Calculated properties

Within Meep, on r²SCAN, AgZn$_{6}$Ga$_{6}$ (#71) is found to have a wire-grid extinction ratio at 365 nm of 28.7 dB and a wire-grid transmittance at 365 nm of 83 %.

NbGeAs (P4/nmm) (gap: HSE06, wavelength: 365, period: 100, width: 30, height: 200) was studied in Meep, on r²SCAN (remark: a lower bound), where its wire-grid extinction ratio at 365 nm equals 66.7 dB.